Calculated properties

When CaMnSSe (space group Cm) (-0.8% uniaxial strain along [100]) is calculated with PET-OMat-S (machine-learned potential), the average volume per atom is 21.6 Å3/atom. When Sb3NTe3 (space group P-62m) is calculated with DFT (PBEsol), the average volume per atom is 28.8 Å3/atom.